Computed values

Be1 Te2 Zn1 in P-4m2, No. 115 was studied in r2SCAN, where its direction-averaged lattice contribution to the thermal conductivity at room temperature equals 21.26 W m-1 K-1, its phonon thermal conductivity κph in the plane normal to c at room temperature equals 22.40 W m-1 K-1, its phonon thermal conductivity along the c-axis at room temperature equals 19.00 W m-1 K-1 and its isotopically pure lattice thermal conductivity κ_pure at room temperature, averaged over x, y and z equals 23.39 W m-1 K-1. ordered LiHgP0.5Sb0.5 in R3m, No. 160 (uniaxially strained by -1% along [1-100]) was studied in BLYP, where its calculated Eg equals 0.00 eV.